| Crystal | System | Functional | Nuclear quadrupole coupling constant (NQCC) of gallium-69 [MHz] | Electric field gradient asymmetry parameter | Voronoi spin population of the atom [electrons] | s-orbital spin population in the atom's PAW sphere [electrons] | Np↑ − Np↓ in the atom's PAW sphere [electrons] | Integrated d spin density inside the atomic PAW sphere [electrons] |
|---|---|---|---|---|---|---|---|---|
| wurtzite gallium nitride | K at the Ga position (K_Ga), charge 0, spin 1, about Cs symmetry, nucleus: Ga with 4 N at 1.92 to 1.96 Å, 1.96 Å from the atom with the most spin, mean of 2 alike | hybrid DFT (HSE06) | 19.4 | 0.49 | -0.004 | -0.005 | -0.012 | 0.009 |